Computed values

indium zinc oxide (amorphous, 1 In per 2 Zn), O atom (bonded to 2 In and 2 Zn; to 2 In and 3 Zn without the defect; 2.87 Å from the defect) at an O vacancy holding two H (charge +2; as one H on metal and a hydroxyl; the missing O was bonded to 2 In and 2 Zn; nearest metals In at 2.1 Å, Zn at 2.1 Å, Zn at 2.4 Å, In at 2.8 Å and Zn at 3.0 Å) by LAK on r2SCAN geometries (remark: such values missed their lab check; a learned potential made the glass) → quadrupole coupling C_Q of ¹⁷O 1.74 MHz
CoSi2 [Fm-3m, cubic], (111) cleavage with Al replacing Co atoms at the fracture plane, C1 fluorite type, Al density 2.05 nm⁻² (1/4 planar primitive cells), cell kept neutral, split between atomic planes 1.53 Å apart, Si as the outermost layer on each side by RPBE on rescaled r2SCAN geometries (remark: not checked against measurements) → change in the rigid work of separation per Al atom (from the pure crystal's) -0.59 eV, peak traction (in rigid separation, estimated at r2SCAN's peak opening) 24.7 GPa, relative change in the peak traction (from the pure crystal's, estimated at r2SCAN's peak opening) -2.0 %
gallium zinc oxide (amorphous, 5 Ga per 1 Zn), O atom (neighbours Ga at 1.89 Å (which has 4 O), Ga at 1.93 Å (4 O), Ga at 2.07 Å (4 O); 3.15 Å from the defect) at an O vacancy (charge +2; the missing O was bonded to 2 Ga and 2 Zn; nearest metals Ga at 2.2 Å, Ga at 2.4 Å, Zn at 2.5 Å, Zn at 2.8 Å and Ga at 3.4 Å), broadened by 1 eV, energy scale aligned to the experimental peak of ZnO by r2SCAN with a full core hole (remark: not checked against measurements; a learned potential made the glass) → peak cross-section of the O K-edge absorption (1st of 3 peaks) 1.10 Mb, peak cross-section of the O K-edge absorption (2nd of 3 peaks) 1.15 Mb, peak cross-section of the O K-edge absorption (3rd of 3 peaks) 0.92 Mb
oxygen interstitial close to the amorphous ZrO2/amorphous Al2O3 interface, 2.7 Å from interface 1 inside amorphous ZrO2, coordinated by 1 Al + 1 O in the +2 charge state and by 3 Al in the -2 state, Fermi level at the a-ZrO2 valence-band maximum, isolated O2 molecule as reference by HSE06 (remark: one site in one model; includes a wider rearrangement of the stack; not converged with the cell's size; its depth differs with its charge; not checked against measurements) → formation energy (charge -1) 3.04 eV, formation energy (charge -2) 4.45 eV
gas-phase silylation TaH3Cp2 + Si2H6 → TaH2(SiH3)Cp2 + SiH4 by transition-state theory with Eckart tunneling on ωB97M-V//ωB97X-D3(BJ) (remark: not checked against measurements) → log10 of the rate constant in cm³ molecule⁻¹ s⁻¹ (100 °C, high-pressure limit) -40.9, log10 of the rate constant in cm³ molecule⁻¹ s⁻¹ (200 °C, high-pressure limit) -35.4, log10 of the rate constant in cm³ molecule⁻¹ s⁻¹ (300 °C, high-pressure limit) -31.8, log10 of the rate constant in cm³ molecule⁻¹ s⁻¹ (400 °C, high-pressure limit) -29.2
Ge4La3Rh4 [Immm, orthorhombic], relaxed using the r2SCAN functional, a the shortest axis and c the longest by HSE06 → ballistic conductance per area (across the (001) plane) 0.183 ×10¹⁵ S/m², ballistic conductance per area (across the (100) plane) 0.373 ×10¹⁵ S/m², ballistic conductance per area (across the (010) plane) 0.337 ×10¹⁵ S/m², ballistic conductance per area (across the (110) plane) 0.352 ×10¹⁵ S/m², ballistic conductance per area (across the (101) plane) 0.372 ×10¹⁵ S/m², ballistic conductance per area (across the (011) plane) 0.335 ×10¹⁵ S/m²
BCl3 on an initially clean, non-crystalline Al2O3 surface, undissociated, 0.90 molecules/nm² by r2SCAN+rVV10 (remark: one small patch, and a learned potential made the glass; at best metastable, as a reacted form is lower in r2SCAN+rVV10; a bond of the surface opens) → deformation energy of the surface 1.33 eV, deformation energy of the adsorbate 2.03 eV, interaction energy of the deformed adsorbate and surface -5.47 eV, nonlocal dispersion term of the adsorption energy -0.29 eV, zero-point energy change on adsorption 0.03 eV, highest harmonic wavenumber of the adsorbate 1048 cm-1
diffusion of Mn along the Rh(111)–α-Al2O3(0001) coincidence boundary, Al2O3 being Al-terminated, periodic interface cell with 3:1 surface cells, 30° between the lattices, Al2O3 strain -2.2% × -2.2% by PBEsol (remark: the same calculation in r2SCAN missed its lab check; an idealized interface; the cell's two interfaces act on each other across the thin layer) → migration barrier of the pair of substitutional Mn and a vacancy on Rh sites (along [-101]) 1.61 eV, migration barrier of the pair of substitutional Mn and a vacancy on Rh sites (along [1-21]) 1.61 eV, migration barrier of the Mn interstitial or interstitialcy (along [-101]) 1.52 eV, migration barrier of the Mn interstitial or interstitialcy (along [1-21]) 1.52 eV
Si0.5Ge0.5(100) decorated with OH on each dimer's Si atom and H on its Ge atom, zigzag along the row, band of the antisymmetric C-H stretch of CH3 bonded to N (the higher in wavenumber of 2 such; 3 modes per cell) at the reacting site after the step O-H* + Hf(NMe2)4 → O-Hf(NMe2)3* + HNMe2, A_cell = 1.2 nm² by rev-vdW-DF2 (remark: one random arrangement of the alloy; the product may have lower forms) → mean length of the stretching bonds 1.102 Å
SiH adsorbed on the Si-terminated Mo3Si(110) surface pre-covered by 5.9 O nm⁻², lateral cell area: 1.35 nm² by rev-vdW-DF2 → shortest bond from adsorbate Si to surface Si 2.43 Å, shortest bond from adsorbate Si to surface Mo 2.52 Å, Si-H bond length within the adsorbate 1.49 Å
clean TiN(100), surface Ti atom (bonded to 5 N, and to B of the adsorbate; 0.1 Å below the adsorbate-free surface's top heavy atom) beside the adsorbed product of the step BCl3 → BCl2* + Cl*, θ = 0.86 nm⁻² by r2SCAN ΔSCF on r2SCAN+rVV10 geometries (remark: its lab check passed, but had no case like this; the product may have lower forms) → core-level Ti 2p3/2 binding-energy shift (relative to the substrate's own line) -0.05 eV, initial-state part of the Ti 2p3/2 shift (relative to the substrate's own line) -0.22 eV, final-state (screening) part of the Ti 2p3/2 shift (relative to the substrate's own line) 0.17 eV
a-In–Ga–Zn–O with cation ratio In:Ga:Zn = 2:1:1, O atom (of those within 4 Å) whose 1s level changes most at an O vacancy (charge 0) by HSE06 ΔSCF on r2SCAN geometries (remark: not checked against measurements; a learned potential made the glass; some sites may ionize in a larger cell; some sites include a lasting rearrangement of the glass) → core-level O 1s binding-energy shift (relative to its element's mean in the defect-free film, mean over 33 sites) -0.06 eV, core-level O 1s binding-energy shift (relative to its element's mean in the defect-free film, lowest of 33 sites) -0.75 eV, core-level O 1s binding-energy shift (relative to its element's mean in the defect-free film, highest of 33 sites) 0.71 eV, scatter (1σ) of the core-level O 1s binding-energy shift (over 33 sites) 0.37 eV, core-level O 1s binding-energy shift (relative to its element's mean in the defect-free film, mean over the 6 sites where it's bonded to 2 In, 1 Ga and 1 Zn) 0.19 eV
a-In–Ga–Zn–O with cation ratio In:Ga:Zn = 3:1:1, In atom (bonded to 5 O; 3.42 Å from the defect) at an O vacancy with one H 2.1 Å away (charge -1; as H on metal; the missing O was bonded to 1 In and 3 Zn; the metals nearest to the vacant site are Zn at 1.6 Å, Zn at 1.9 Å, In at 2.0 Å, Zn at 2.7 Å and Zn at 3.3 Å) by HSE06 on r2SCAN geometries (remark: such values missed their lab check, which had only other elements; a learned potential made the glass; it may ionize in a larger cell; metals trap two of the electrons, and in HSE06 such forms are almost never as stable as charge +1; the sign means little, as η is near 1) → quadrupole coupling C_Q of ¹¹⁵In 290 MHz
Si2Ti [Fddd, orthorhombic], one excess Re atom, having replaced one Ti by kick-out, that Ti pushed off its site by r²SCAN → Bader charge of Re -0.76 e, magnetic moment of Re 0 μB, relaxation volume 19.5 Å³, shortest Re-Si distance 2.45 Å, shortest Re-Ti distance 2.53 Å
NbAl3 [I4/mmm], D022 structure, in uniaxial strain normal to (100), lateral lattice held by r²SCAN → longitudinal modulus (at small strain) 266 GPa
the reaction Ni(EtCp)2* → Ni(EtCp)* + (EtCp)* on Ni/Si-terminated NiSi(111) precovered with 2.6 H per nm², 1.54 nm² cell by harmonic transition-state theory on rev-vdW-DF2 (remark: this method missed its lab check on clean surfaces' barriers; any barrier to entering the layer is left out; DFT didn't follow the whole path; may be too fast, as any rise to the separated fragments isn't counted) → log10 of the reaction probability per collision from the gas (300 °C, if the layer doesn't block it) -4.1
ZnF2(110) with one added ZnF2 unit, ligand transfer F* + AlCl(CH3)2 → CH3* + AlFCl(CH3), which hands CH3 to the added Zn atom (originally bonded to 5 F), A = 1.65 nm² per surface cell by rev-vdW-DF2//r2SCAN+rVV10 (remark: not checked against measurements) → adsorption energy before reaction (negative if bound) -2.09 eV
aqueous-phase reaction SiF3-Si(SiH3)(GeH3)2 + HF2⁻ (Si–Si cleavage, SiGe cluster model), 1 M etchant, 3 more waters treated explicitly, associative channel by ωB97M-V/C-PCM//B3LYP-D4 (remark: this method missed its lab check) → Gibbs energy of the reactant complex relative to the separated reactants (25 °C) 22.5 kJ/mol, Gibbs energy of the first transition state relative to the separated reactants (Si-F forms, 25 °C) 22.1 kJ/mol, Gibbs energy of the first intermediate relative to the separated reactants (adduct, 25 °C) -12.2 kJ/mol, Gibbs energy of the second transition state relative to the separated reactants (Si-F forms and H transfer, 25 °C) 5.7 kJ/mol, Gibbs energy of the second intermediate relative to the separated reactants (adduct, 25 °C) -5.3 kJ/mol, Gibbs energy of the third intermediate relative to the separated reactants (with the bond broken and a new group on the center, 25 °C) -2.6 kJ/mol
(103)[010] symmetric tilt grain boundary in C11b MoSi2, boundary-normal tension at 0 K under lateral constraint, 36-site bicrystal (narrowest 3.2 Å across), GB-to-GB distance 12 Å, 450 eV cutoff energy, strain relative to the clean cell's length by r²SCAN → distance between the Mo-Si neighbours that the load stretches most (at 0% strain) 2.59 Å, radius of the largest void, to the nearest nucleus (at 0% strain) 1.7 Å
reaction Cu(CF3C(O)CC(CF3)O)* → Cu* + CF3C(O)CC(CF3)O* on Al/Cu-terminated θ-CuAl2(101) by rev-vdW-DF2 (remark: this method missed its lab check; an earlier saddle may be higher) → activation barrier from the adsorbed reactant 0.35 eV
splitting of surface-bound Al(CH3)2Cl into surface-bound Al(CH3)2 and Cl on the Al/Rh-terminated (110) face of RhAl already carrying 15.8 adsorbed aluminum atoms per square nanometer, lateral cell area: 1.01 nm² by harmonic transition-state theory on RPBE//rev-vdW-DF2 (remark: the surface itself rearranges; may be too fast, as any rise to the separated fragments isn't counted) → log10 of the forward rate constant in s⁻¹ (200 °C) 11.2, log10 of the forward rate constant in s⁻¹ (300 °C) 11.5, log10 of the forward rate constant in s⁻¹ (400 °C) 11.8, log10 of the reaction probability per collision from the gas (300 °C) -2.3
alpha-OSn, manganese interstitial (Mn_i), Δμ_i = 0 for all elements, relative to the elemental phases by rev-vdW-DF2 with HSE06 band edges (remark: an unsure finite-size correction; a lower state may be missing; not checked against measurements) → formation energy with Fermi level in mid gap 2.07 eV, most stable charge with Fermi level in mid gap 1 e
intermediate in the aqueous cleavage of the Si-N bond of Si(NHSiH3)(NH2)2-NH2 (a cluster model of silicon nitride) by F⁻ with NH4⁺, 3 further explicit waters, etchant at 1 mol/L, its parts already together, associative path; at this point: adduct by ωB97M-V/SMD//B3LYP-D4 → Si-N Wiberg bond order (bond to the leaving group) 0.42, intrinsic atomic orbital charge on the central Si 1.76 e, intrinsic atomic orbital charge on the leaving N -0.78 e, Si-F Wiberg bond order (new bond) 0.47
hydroxylated α-cristobalite SiO2(101) with 4.9 single silanols per nm², reaction O-Cu(hfac)* + HCOOH → O-Cu(O2CH)* + Hhfac (co-reactant's ligand exchange; following O-H* + Cu(hfac)2 → O-Cu(hfac)* + Hhfac; the grafted Cu is bonded to one O of the surface), lateral cell area of 1.63 nm² by ωB97M-V//r2SCAN+rVV10 (remark: r2SCAN+rVV10 missed its lab check on barriers; a higher saddle may lie on the way; the saddle may be that of another motion) → activation barrier (largest rise from a minimum to a saddle) 1.08 eV, transition-state energy (relative to the separated reactants) -0.12 eV, reverse barrier (largest rise from a minimum to a saddle) 0.12 eV, overall barrier (largest rise from any state to a later one, desorption included) 2.08 eV
amorphous Hf2Si2O5N2, reaction Si-N + HBr → Si-Br + H-N of one molecule with one Si-N bond, at one 1.72 Å bond picked as typical, with the attacked Si bonded to 2 O and 2 N, and the leaving N to 3 Si at angles of 109° and 128° to the bond by PBE0-D3(BJ) on r2SCAN+rVV10 geometries (remark: the same calculation in r2SCAN+rVV10 missed its lab check on reaction energies; a learned potential made the glass; other bonds change too; the search is unsure in glasses with a metal; the molecule splits at another bond first; the attacked bond doesn't fully break) → reaction energy (from the free gas and the empty glass, negative if favourable) 0.96 eV
amorphous InGaZnO4 cooled from the melt at 270 K/ps, O atom (bonded to 1 In and 2 Ga; 3.13 Å from the defect) at an O vacancy (charge +2; the missing O was bonded to 1 In, 1 Ga and 1 Zn; nearest metals Zn at 1.9 Å, In at 2.2 Å, Zn at 2.5 Å, Ga at 3.1 Å and Zn at 3.4 Å) by r²SCAN (remark: such values missed their lab check; a learned potential made the glass; includes a lasting rearrangement of the glass; the sign means little, as η is near 1) → quadrupole coupling C_Q of ¹⁷O -2.68 MHz, field-gradient asymmetry η 0.94
a-In–Ga–Zn–O with cation ratio In:Ga:Zn = 1:1:4, O atom (bonded to 1 In and 3 Zn; 3.42 Å from the defect) at interstitial H (charge -1; as a hydroxyl; nearest metals Zn at 2.5 Å, Zn at 2.5 Å, In at 2.7 Å, Zn at 2.7 Å and Zn at 2.8 Å) by LAK on r2SCAN geometries (remark: such values missed their lab check; a learned potential made the glass; metals trap two of the electrons, and in HSE06 such forms are almost never as stable as charge +1; includes a lasting rearrangement of the glass) → quadrupole coupling C_Q of ¹⁷O -1.39 MHz
HCOO on CO-precovered Ir(111) (7.8 CO/nm²), lateral cell area: 1.03 nm² by optB88-vdW//rev-vdW-DF2 (remark: the same calculation in rev-vdW-DF2 missed its lab check on clean surfaces) → formation energy (against H2O(g), CH4(g) and H2(g)) 1.18 eV, change in adsorption energy from the clean surface (positive if weaker) 0.19 eV
B1 MgO, boron replacing magnesium adjacent to boron replacing magnesium (B_Mg–B_Mg), charge +1, spin 1/2, about C2 symmetry, nucleus: O with 6 Mg at 2.01 to 2.13 Å, 4.05 Å from the atom with the most spin, mean of 2 alike by HSE06 (remark: this charge is never the stable one) → isotropic ¹⁷O hyperfine coupling a -1.20 MHz, axial ¹⁷O hyperfine coupling b (A∥ = a + 2b) -0.34 MHz, quadrupole coupling eQVzz/h of ¹⁷O -0.27 MHz, field-gradient asymmetry η 0.59, net spin on the atom (in its Voronoi cell) 0.002 electrons, net p spin on the atom (in its PAW sphere) 0.001 electrons
a-In–Ga–Zn–O with cation ratio In:Ga:Zn = 2:1:3, 12 Ga atoms, quenched structure 5, no defects by r²SCAN (remark: such values missed their lab check; a learned potential made the glass) → mean size of the quadrupole coupling C_Q of ⁷¹Ga (over all) 16.7 MHz, mean size of the quadrupole coupling C_Q of ⁷¹Ga (over the 9 bonded to 4 O) 16.5 MHz, mean size of the quadrupole coupling C_Q of ⁷¹Ga (over the 3 bonded to 5 O) 17.3 MHz
AlN (0001) face with adsorbed fluorine (F/top-layer Al atomic ratio = 0.75), N atom (bonded to 2 H and C, and to Al of the surface; donating 2 H bonds to F) of intact adsorbed aniline, θ = 1.00 nm⁻² by PBEsol ΔSCF on r2SCAN+rVV10 geometries (remark: not checked against measurements; the slab has an unscreened polarization field; a bond of the surface opens) → core-level N 1s binding-energy shift (relative to N bonded to 2 H and C in gaseous aniline) 1.61 eV
4H-CSi, chlorine replacing carbon adjacent to titanium replacing silicon (Cl_C–Ti_Si), 4H polytype, charge +1, spin 1, on the quasi-cubic site of C and the quasi-cubic site of Si, about Cs symmetry, nucleus: Ti with 4 C at 1.96 to 2.38 Å, 1 Cl at 2.41 Å and 1 Si at 2.63 Å, part of the defect and with the most spin by HSE06 (remark: transition-metal guests' couplings missed their lab check; the ground state is unsure; much of the isotropic part may be the PAW potential's error; the orbital term is left out, and may be large) → isotropic ⁴⁷Ti hyperfine coupling a 18.2 MHz